DFT results

With rev-vdW-DF2, we obtain for adsorbed Co(CH2CCH2)(CO)2 on Co(0001) (remark: some starts fell apart, so it may be short-lived) a net Bader charge on the adsorbate of -1.38 e, a work function change on adsorption (one adsorbate per 0.85 nm²) of -0.33 eV and a highest harmonic wavenumber of the adsorbate of 3048 cm-1.
With harmonic transition-state theory on rev-vdW-DF2, we obtain for the dissociation step *Ti(NH3)Cl4 → *TiCl4 + *NH3 on the (100) facet of TiN terminated by both N and Ti (remark: this method missed its lab check on barriers; only an estimate, as no saddle converged) a log10 of the forward rate constant in s⁻¹ (200 °C) of 5.4, a log10 of the forward rate constant in s⁻¹ (300 °C) of 7.0 and a log10 of the forward rate constant in s⁻¹ (400 °C) of 8.1.
With LDA, we obtain for the polar Pca2₁ phase of HfO2 with 3.12 cat.% Sr and compensating vacancies on 1.56% of O sites (-2% biaxial strain relative to the polar phase's (001) plane, lowest-energy orientation for this phase, one Hf31SrO63 SQS cell) (remark: not checked against measurements) a calculated band gap (counting any defect levels) of 3.69 eV.
With B2GP-PLYP-D3(BJ)//ωB97X-D3(BJ), we obtain for gaseous Mo(OAc)2 (name: bis(acetato)molybdenum) (remark: not checked against measurements) a vertical ionization energy of 8.07 eV and an adiabatic ionization energy of 7.29 eV.
Calculations on an O atom (neighbours Ga at 1.83 Å (which has 4 O), Zn at 1.99 Å (4 O), Zn at 2.08 Å (5 O), Ga at 2.21 Å (5 O)) in amorphous In-Ga-Zn oxide (In:Ga:Zn = 1:3:6) (defect-free, quenched sample 2, 1 eV broadening, energy scale calibrated to ZnO's measured peak) with LAK with a full core hole on r2SCAN geometries (remark: not checked against measurements; a learned potential made the glass) yield a peak cross-section of the O K-edge absorption (1st of 3 peaks) of 1.27 Mb, a peak cross-section of the O K-edge absorption (2nd of 3 peaks) of 0.57 Mb and a peak cross-section of the O K-edge absorption (3rd of 3 peaks) of 0.40 Mb.
With r2SCAN+rVV10, we obtain for pseudomorphic V on Co(0001) (remark: this method missed its lab check on wetting) an energy per atom to add monolayer 1 from the unstrained bulk metal (negative if it wets) of 0.51 eV, an energy per atom to add monolayer 2 from the unstrained bulk metal of 0.20 eV, an energy per atom to add monolayer 3 from the unstrained bulk metal of 0.28 eV, a change in surface energy from the first monolayer, against the bulk metal of 1.57 J/m², a binding energy per atom of the first monolayer against free atoms (positive if bound) of 4.40 eV and an energy per atom to bury the first monolayer under the substrate's top layer of -0.17 eV.
With GGA-PBEsol, we obtain for a substitutional zinc impurity at the zirconium site in monoclinic zirconium oxide (q = -2) a distance from Zn to O (the 4th nearest O) of 2.20 Å, a stretching force constant between Zn and O (the 4th nearest O) of 0.3 eV/Å², a distance from Zn to O (the 5th nearest O) of 2.32 Å, a stretching force constant between Zn and O (the 5th nearest O) of -1.2 eV/Å², a distance from Zn to O (the 6th nearest O) of 2.35 Å and a stretching force constant between Zn and O (the 6th nearest O) of -1.2 eV/Å².
With rev-vdW-DF2, we obtain for Mo(HN(CH3)2)(N(CH3)2)(NH) adsorbed on Mo/N-terminated β-Mo2N(001) a net Bader charge on the adsorbate of -0.40 e, a work function change on adsorption (one adsorbate per 1.08 nm²) of -1.51 eV and a highest harmonic wavenumber of the adsorbate of 3399 cm-1.
Calculations on antimony at a substitutional site next to interstitial chlorine in diamond cubic silicon (total magnetic moment 1 μB for q = +1 and 0 μB for q = 0, metastable configuration at q = +1) with r2SCAN + one-dimensional multiphonon theory with HSE06 coupling (remark: it has rearranged away from the named sites; one charge is never the lowest (negative U); the pair isn't bound at some charges; from an extrapolated curve; such values missed their lab check badly, and real capture can be far faster) yield a direct multiphonon capture cross-section at 300 K (hole capture at charge 0) of 3.9e-16 cm².
With r2SCAN+rVV10//rev-vdW-DF2, we obtain for the reaction Sc(N(CH3)2)3* + H* → Sc(N(CH3)2)2* + HN(CH3)2* on Al/Sc-terminated Al3Sc(111) (remark: the same calculation in rev-vdW-DF2 missed its lab check; the saddle is only one stage's, and another may be higher; DFT didn't follow the whole path) an activation barrier from the separately adsorbed reactants of 1.06 eV.
Calculations on interstitial Fe in 4H-SiC (space group P63mc) (4H polytype, charge 0, spin 1, about C3v symmetry) with r2SCAN on HSE06 geometries yield a net spin on all the C atoms of 0.41 electrons, a net spin on all the Fe atoms of 1.50 electrons and a net spin on all the Si atoms of 0.09 electrons.
Calculations on a substitutional nickel impurity at the boron site in BN (boron nitride) (space group F-43m) (lowest formation energy configuration for each q) with HSE (remark: not checked against measurements) yield a change in formation energy at a hydrostatic volume change of -1.5% (charge -1, Fermi level at the valence band top) of 365 meV, a change in formation energy at a hydrostatic volume change of +1.5% (charge -1, Fermi level at the valence band top) of -357 meV, a change in formation energy at -2% biaxial strain in the (001) plane in the most favourable orientation (charge -1, Fermi level at the valence band top) of 603 meV, a change in formation energy at +2% biaxial strain in the (001) plane in the most favourable orientation (charge -1, Fermi level at the valence band top) of -990 meV and a change in formation energy at -1% strain under uniaxial stress along [110] in the most favourable orientation (charge -1, Fermi level at the valence band top) of 111 meV.
With ωB97M-V//ωB97X-D3(BJ), we obtain for the gas-phase dissociation TiCl(OMe)⁻ → TiCl + OCH3⁻ (remark: not checked against measurements) a dissociation energy at 0 K of 4.23 eV.
With DD-RSH-CAM, we obtain for P on N's site in GaAl7N8 (space group Cm) (an ordered alloy, on the 2a site with 3 Al + 1 Ga neighbours at a mean 1.91 Å) a transition level above valence band (+1/0) of 1.38 eV and a transition level below conduction band (+1/0) of 4.60 eV.
With optB86b-vdW on r2SCAN geometries, we obtain for vacancy-mediated cobalt diffusion in HfN (hafnium mononitride) (space group Fm-3m) (substituting for N, as a complex with a vacant N site) (remark: the same calculation in r2SCAN missed its lab check) an activation energy of diffusion at a fixed vacancy concentration of 2.86 eV.
Calculations on NH3(ads) on clean Pt(111) (undissociated, 0.94 molecules/nm²) with RPBE yield a shortest bond from adsorbate N to surface Pt of 2.16 Å.
With r²SCAN, we obtain for a Ga atom (bonded to 4 O at 1.80 to 1.93 Å) in amorphous In-Ga-Zn oxide (In:Ga:Zn = 1:3:2) (defect-free, quenched sample 2) (remark: such values missed their lab check; a learned potential made the glass) a quadrupole coupling C_Q of ⁷¹Ga of 27.3 MHz and a field-gradient asymmetry η of 0.62.
Calculations on Pd migration by the vacancy mechanism in Mo (space group Im-3m) (path: the lowest for long-range travel, on Mo's site, paired with a vacancy of Mo) with RPBE yield a migration barrier of 1.23 eV.
Calculations on splitting of chemisorbed SiClI3 into adsorbed SiClI2 and an iodine adatom on Si-terminated C54-type TiSi2(111) with RPBE//rev-vdW-DF2 yield an energy of the transition state relative to the gas-phase reactant of 0.70 eV.
With LDA, we obtain for the tetragonal P42/nmc phase of ZrO2 with 4.69% of the O sublattice left vacant without charge compensation (Zr32O61 supercell, zero stress) (remark: not checked against measurements) a mean optical permittivity of 6.72.
Calculations on the aqueous reaction of water with the SiCN model cluster Si(OH)3-NHCH3 that breaks the Si–N bond (3 additional explicit water molecules, pure water, associative mechanism) with DLPNO-CCSD(T)/CBS//B3LYP-D4 plus ωB97M-V/SMD solvation (remark: this method missed its lab check; in ωB97M-V/SMD it lies below a neighboring minimum, so is no barrier from that side) yield a Gibbs energy of the first transition state relative to the separated reactants (Si-O forms and H transfer, 25 °C) of 57.2 kJ/mol and a Gibbs energy of the second transition state relative to the separated reactants (2 H transfers, 25 °C) of 54.3 kJ/mol.
With r2SCAN+rVV10, we obtain for one W atom on free-standing pristine monolayer 1H-WSe2, at 6% biaxial tension (at the transition state for passing through) a deformation energy of the sheet of 5.58 eV.
Calculations on a substitutional tungsten impurity at the hafnium site in monoclinic hafnium dioxide (lowest formation energy configuration for each q) with HSE (remark: not checked against measurements) yield a relaxation volume (charge +1, Fermi level at the valence band top) of -4.5 Å³ and a relaxation volume (charge +1, Fermi level at the conduction band bottom) of -4.4 Å³.
Calculations on the reaction [C2H3O2]* + Hf(MeCp)2Me2 → Me* + [C2H3O2]Hf(MeCp)2Me (Hf(MeCp)2Me2 = dimethylbis(methylcyclopentadienyl)hafnium) at a full inhibitor layer of acetic acid (bound by AcOH + OH* → C2H3O2* + H2O; 3.4 per nm²) on amorphous SiO2 with 4.1 OH per nm² (1.45 nm² cell, gas at 10 Pa) with transition-state theory on HSE06-D3(BJ)//r2SCAN+rVV10 (remark: not checked against measurements; an unconfirmed saddle; one patch of a glass that a learned potential made; the separated products may be too high; the slab has a lower form; with estimated vibrations) yield a log10 of the net rate per site in s⁻¹, ignoring competing reactions (150 °C) of -10.1, a log10 of the net rate per site in s⁻¹, ignoring competing reactions (250 °C) of -8.6 and a log10 of the net rate per site in s⁻¹, ignoring competing reactions (350 °C) of -7.6.